First-principles data

Calculations on a Zn monovacancy (V_Zn) in barium zinc fluoride (BaZnF₄) (Cmc2₁) with r2SCAN with HSE06 band edges (remark: further charges may be stable) yield an emission linewidth at room temperature for electron capture by the -1 charge state of 0.82 eV.